{"formula": "hydrogenated amorphous silicon carbonitride (SiCN:H) with 39% H (modelled as Si36N22C28H54)", "case": "reaction Si-H + CH3OH → Si-OCH3 + H2 of one molecule with one Si-H bond, at one 1.49 Å bond picked as typical, with the attacked Si bonded to 2 H and 2 C, and the leaving H to 1 Si, at the transition state", "xc": "r2SCAN+rVV10", "remark": "the glass is a bond-switching model", "net Bader charge of the silicon atom under attack [e]": 2.80, "partial charge (Bader) on the leaving H [e]": -0.44, "Bader charge on the O atom of the molecule [e]": -1.25, "atoms-in-molecules (AIM) net charge of the transferred hydrogen [e]": 0.34}